* B2 AlIr: r²SCAN+rVV10 (remark: doubtful) mean density of states in a window of roughly ±0.2 eV centred on E_F 0.202 states/eV per atom
* SnVS4 (space group Cmmm), at 2 GPa: PBEsol net magnetization 0.17 μB/atom
* HfSnO4 (space group Cmmm): PBE computed electronic band gap 2.42 eV
* NbTaLiNaO6 (space group R3), +1% (10-10) biaxial strain: PET-OMAD-S (machine-learned potential) energy relative to the unstrained structure 1.715 meV/atom, avg. in-plane stress (+ = tension) 2.335 GPa
* NbScBa2O6 (space group P4/mmm), [110] axis strained uniaxially by +1%: PBEsol (remark: doubtful) conduction-band effective mass 0.43 m₀
* GeF2 (space group Pnma): r2SCAN computed minimum vertical band gap 4.812 eV
* ordered Cd0.2Zn0.8O (space group Cm), +1.6% (001) biaxial strain, out-of-plane dimension fixed: PBEsol (remark: doubtful) energy relative to the unstrained structure 5.311 meV/atom
* NiPdPt2Si4 (space group Pm), -1.2% (100) biaxial strain: PBEsol computed electronic band gap 0.00 eV
* SnPbSTe (space group C2/m), [010] axis strained uniaxially by -1%: PET-MAD-S 1.6 (machine-learned potential) cell volume per atom 29.5 A^3/atom
* ordered NiGe0.5Si0.5 (space group P21/m): PW91 mean density of states in a window of roughly ±0.2 eV centred on E_F 0.325 states/eV per atom
* HfZrSr2O6 (space group P4mm): PBEsol computed minimum vertical band gap 3.720 eV
* SnMgN2 (space group R3m): PBE+D3(BJ) bulk modulus 114 GPa
* ordered Nb0.8Ta0.2N (space group I4/mmm): optB86b-vdW mean density of states in a window of roughly ±0.2 eV centred on E_F 0.475 states/eV per atom
* Sn2CuAu (space group P-3m1): PBEsol cell volume per atom 20.4 A^3/atom
* L12-ordered Pt3Ni: PBEsol cell volume per atom 14.0 A^3/atom
* Sn8AuPd (space group C222), [010] axis strained uniaxially by +3%: PBE mean density of states in a window of roughly ±0.2 eV centred on E_F 0.388 states/eV per atom